Calculated properties

crystal & symmetry & case & method & remark & calculated smallest direct gap [eV] & measured \\
\hline
Cl2HfS2 & C2/m & - & vdW-DF3-opt2 & - & 1.619 & - \\
H6HfK2(10-10) surface & P-62m & 10.9 Å film & hybrid DFT (HSE06) & - & 4.014 & - \\
Al2TeSe4 & I4/m & (101) surface, 9.7 Å film & hybrid DFT (HSE06) & - & 2.499 & - \\
GaSbTe3 & P21/m & two-dimensional structure, 2 layers & HSEsol & - & 0.855 & - \\
AlAs2Ga2P(010) surface & Imm2 & 5.9 Å film & hybrid DFT (HSE06) & - & 1.319 & - \\
GeSi(001) surface & C2/m & 13.4 Å film, hydrogen-capped & HSE06@PBE & doubtful: the cell's symmetry or starting geometry may have kept it from a lower structure & 1.876 & - \\
BeTe2Zn(010) surface & Cm & 10.3 Å film & SCAN+rVV10 & - & 2.430 & - \\
HgZn2S2Te & Imm2 & - & r2SCAN+SOC & - & 0.549 & - \\
BaCuBi & P-6m2 & - & HISS & doubtful & 0.988 & - \\
chalcopyrite CuGaSe2 & I-42d & (110) surface, 5.9 Å film & DFT (r2SCAN) & - & 1.165 & bulk CuGaSe2 (chalcopyrite, I-42d): band gap = 1.67 eV (direct) \\
CdPb3SeTe3(010) surface & Cm & 8.8 Å film & HISS & - & 1.598 & - \\
Ge2NaO6Sc pyroxene(001) surface & - & 10.7 Å film & DFT (PBEsol) & - & 1.696 & - \\